Computed values

| formula | symmetry | system | method | remark | result |
|---|---|---|---|---|---|
| SiMe3F adsorbed on bare Mo(110) | - | coverage 0.89 per nm², intact | r2SCAN+rVV10 | this method missed its lab check; at best metastable, as a reacted form is lower in r2SCAN+rVV10 | E_slab+ads − E_slab − E_ads,free -0.69 eV |
| gas-phase dissociative ionization e⁻ + AlH(OMe) → Al(OMe) + H⁺ + 2 e⁻ | - | - | B2GP-PLYP-D3(BJ)//ωB97X-D3(BJ) | not checked against measurements | thermodynamic threshold energy at 0 K 14.99 eV |
| cubic BAs | F-43m | Hf on B's site, charge +1, Hf relaxed off the site, no free-carrier scattering, 1e20 defects/cm³ | HSE06 (partly with r2SCAN force constants) + T-matrix and Boltzmann transport | the same calculation in r2SCAN missed its lab check on dopants that give free carriers; from a small supercell, whose images affect the defect strongly | mean phonon-defect scattering rate at 1.5 THz (mass perturbation only) 1.6 ns⁻¹; mean phonon-defect scattering rate at 2 THz (mass perturbation only) 7.8 ns⁻¹; mean phonon-defect scattering rate at 3 THz (mass perturbation only) 200 ns⁻¹; mean phonon-defect scattering rate at 4 THz (mass perturbation only) 100 ns⁻¹; mean phonon-defect scattering rate at 6 THz (mass perturbation only) 41 ns⁻¹; mean phonon-defect scattering rate at 8 THz (mass perturbation only) 67 ns⁻¹ |
| the gas-phase oxidative addition RhCl(PF3)2 + HCl → RhHCl2(PF3)2 | - | - | PBE0-D3(BJ)//ωB97X-D3(BJ) | the same calculation in ωB97M-V missed its lab check on transition metals' reaction enthalpies | reaction enthalpy ΔHr (298 K) -60.6 kJ mol⁻¹ |
| single H substituting for one O in amorphous Ga–Zn oxide of composition Ga:Zn = 2:1 | - | charge -1, with H bonded to Ga at 1.72 Å, Ga at 1.73 Å, and 2.73 Å from the nearest O | r²SCAN | a learned potential made the glass; this method's wavenumbers just missed their lab check | ω_max of H (harmonic) 1526 1/cm; Bader charge of H -0.46 e |
| amorphous In-Ga-Zn oxide (In:Ga:Zn = 1:3:2) | - | O atom (bonded to 2 Ga and 2 Zn; 3.79 Å from the defect) at an O vacancy holding one H (charge -1; as H on metal; the missing O was bonded to 3 Ga; nearest metals Ga at 1.4 Å, In at 2.1 Å, Zn at 2.4 Å, Ga at 3.3 Å and Ga at 3.4 Å) | LAK on r2SCAN geometries | such values missed their lab check; a learned potential made the glass; metals trap two of the electrons, and in HSE06 such forms are almost never as stable as charge +1 | ¹⁷O C_Q -2.23 MHz |
| electron-attachment-induced fragmentation of vapor-phase IrFCl2 into IrFCl⁻ and neutral Cl | - | - | ωB97M-V//ωB97X-D3(BJ) | not checked against measurements | thermodynamic threshold energy at 0 K -0.35 eV |
| bare Ru(0001) | - | surface Ru atom (bonded to 9 Ru, and to C and Ru of the adsorbate; level with the adsorbate-free surface's top heavy atom) beside intact adsorbed (benzene)(1,3-cyclohexadiene)ruthenium, coverage 0.99 per nm² | r2SCAN on r2SCAN+rVV10 geometries | partly dissociated, with a bond stretched by over 18%; at best metastable, as a reacted form is lower | net Bader charge of the ruthenium atom in the ground state 0.04 e; final-state Bader charge of Ru, including the core-hole charge -0.26 e |